Calculated properties

With DFT (r2SCAN), we obtain for the (110) surface of HfZr4N (P-1) (7.4 Å film) a work function of 3.55 eV.
Calculations on a 2D form of LaH2Cl (R-3m) (3 ML) with HISS yield a calculated lowest direct bandgap of 3.971 eV and an orientationally averaged effective hole mass (harmonic average) of 0.281 m_0.
Calculations on the Co4NiCu(11-20) surface (P3m1) (film 7.4 angstroms in thickness) with vdW-DF yield a calculated E_gap of 0.00 eV.
With hybrid DFT (HSE06), we obtain for PrSF (P4/nmm) a magnetic moment per atom of 0.67 Bohr magnetons per atom.
Calculations on MnRu5Al10 (I4mm) with DFT (PBEsol) yield a magnetic moment per atom of 0.10 Bohr magnetons per atom.
With DFT (LDA), we obtain for Sb-site Te (TeSb) (site 3 of 4) in ordered GaAs0.375Sb0.625 (Amm2) (1 in every 10 substituted) (remark: doubtful: it includes the strain energy of another functional's geometry) a substitution energy E_sub of 0.15 eV.
Calculations on a slab cut parallel to the (001) plane of CrAl12 (~8 Å thick, outermost Al replaced by Si) with DFT (PBEsol) yield a work function of 4.38 eV.
With MACE-MPA-0 (machine-learned potential), we obtain for the AuAg(10-11) surface (P-3m1) (film 9.6 angstroms in thickness) a γ_surf of 0.74 J m⁻².
With DFT (PBEsol), we obtain for Bi2SeO6 (Ccce) (remark: without LO-TO splitting) a highest Γ-point phonon frequency of 825 cm-1.
Calculations on a 2D form of TaMn2S6 (C2/m) (2 ML) with DFT (r2SCAN) yield a work function of 5.33 eV.
Calculations on the CsEuS2(11-20) surface (R-3m) (film 4.1 angstroms in thickness) with DFT (PBEsol) yield an electron affinity of 4.29 eV.
With DFT (PBEsol), we obtain for a neutral Zn vacancy (VZn) (site 2 of 3) in Zn7Al (P-6m2) (supercell of 48 atoms) an average DOS within approximately ±0.4 eV of the Fermi level of 0.244 states/eV per atom.
With DFT (r2SCAN), we obtain for Ni4In6BiSb (Amm2) an E_form of -0.09 eV per atom.
Calculations on Fe3CoPdNi3 (Pmm2) with DFT (r2SCAN) yield an average volume per atom of 11.7 Å³ per atom.
Calculations on Ti3VMo4Pd4 (I4mm) with r2SCAN+SOC yield an average volume per atom of 15.3 Å³ per atom.
Calculations on the MgCuAs(11-20) surface (P3m1) (film 8.2 angstroms in thickness) with DFT (PBEsol) yield a γ_surf of 0.89 J m⁻².